DFT results

According to GGA-PBE, Be3CdO4 [Pm] has a calculated E_g of 1.8 eV.